Computed values

compound  symmetry  system  theory  remark  result
GaAgPt2  P4/mmm, no. 123  -  vdW-DF3-opt2  -  electronic density of states near the Fermi level (within about 0.4 eV) 0.254 states/eV per atom
Pt8Ru3Fe  C2/m, no. 12  -  AM05  not the ground state; doubtful  electronic density of states near the Fermi level (within about 0.4 eV) 1.135 states/eV per atom
MoTiCN  P-6, no. 174  on the lattice of ZrMoCN  BEEF-vdW  -  electronic density of states near the Fermi level (within about 0.4 eV) 0.492 states/eV per atom
V10InGa  C2/m  +2% biaxial strain in the (100) plane  HSE  -  electronic density of states near the Fermi level (within about 0.4 eV) 0.582 states/eV per atom; energy difference ΔE with respect to the unstrained lattice 11.45 meV per atom; mean in-plane stress (negative in compression) 6.389 GPa
AlRu2Fe  R-3m, no. 166  -  MS2  -  electronic density of states near the Fermi level (within about 0.4 eV) 0.611 states/eV per atom; maximum local spin moment 2.804 μB
Pd3CuZn2  P4/mmm  -  r²SCAN  -  electronic density of states near the Fermi level (within about 0.4 eV) 0.265 states/eV per atom
ordered PtS0.6SeTe0.4  P3m1, no. 156  -3% biaxial strain in the (0001) plane  LDA  -  electronic density of states near the Fermi level (within about 0.4 eV) 0.287 states/eV per atom
CSi5  C2/m, no. 12  -  r²SCAN  -  electronic density of states near the Fermi level (within about 0.4 eV) 0.049 states/eV per atom
HgSr  Pm-3m, no. 221  -  LDA  -  electronic density of states near the Fermi level (within about 0.4 eV) 0.653 states/eV per atom
SnTaSe2  P-6m2, no. 187  -  HSE12s  -  electronic density of states near the Fermi level (within about 0.4 eV) 0.355 states/eV per atom
RhNiSi4  P4/mmm, no. 123  -  LDA  doubtful  electronic density of states near the Fermi level (within about 0.4 eV) 0.237 states/eV per atom
Ga2AlPSb2  Cm, no. 8  -  GGA-PBEsol  -  electronic density of states near the Fermi level (within about 0.4 eV) 0.064 states/eV per atom; frequency of the highest optical mode at Γ in the computed cell 343.5 1/cm
Hf3NbTa4Ge4  Amm2  -  HSE  -  electronic density of states near the Fermi level (within about 0.4 eV) 0.268 states/eV per atom
In5Ga2N3As4  R3m  -  GGA-PBEsol  -  electronic density of states near the Fermi level (within about 0.4 eV) 0.157 states/eV per atom
Al6Co4RhAg  I4/mmm, no. 139  -  PBEsol+SOC  -  electronic density of states near the Fermi level (within about 0.4 eV) 0.449 states/eV per atom
Co4Zr3Ge4  Immm, no. 71  -  r²SCAN  -  electronic density of states near the Fermi level (within about 0.4 eV) 0.679 states/eV per atom
Zn2CdCu3Te6  P3m1, no. 156  -  GGA-PBEsol  -  electronic density of states near the Fermi level (within about 0.4 eV) 0.485 states/eV per atom
NiCo3Si8  Pm-3m, no. 221  +1.5% biaxial strain in the (110) plane  GGA-PBEsol  -  electronic density of states near the Fermi level (within about 0.4 eV) 0.300 states/eV per atom; energy difference ΔE with respect to the unstrained lattice 5.939 meV per atom; mean in-plane stress (negative in compression) 4.768 GPa
V3NbTa2AsP5  Cm, no. 8  -  GGA-PBEsol  -  electronic density of states near the Fermi level (within about 0.4 eV) 0.337 states/eV per atom; ΔE_mix vs. Cm Ta2Nb4AsP5 and Cm Ta2V4AsP5 3.280 meV per atom
Sc2Ge2Se7  C2/m, no. 12  -  optB86b-vdW  -  electronic density of states near the Fermi level (within about 0.4 eV) 0.270 states/eV per atom
NbScSe4  P2/c, no. 13  -  r²SCAN  -  electronic density of states near the Fermi level (within about 0.4 eV) 0.280 states/eV per atom
Ba2Ni3  P-3m1  -  HSE  -  electronic density of states near the Fermi level (within about 0.4 eV) 0.629 states/eV per atom
Rh3ZnGa2  P4/mmm  -  optB88-vdW  -  electronic density of states near the Fermi level (within about 0.4 eV) 0.241 states/eV per atom
NiRhAl3  Cmcm  -  TPSS  -  electronic density of states near the Fermi level (within about 0.4 eV) 0.369 states/eV per atom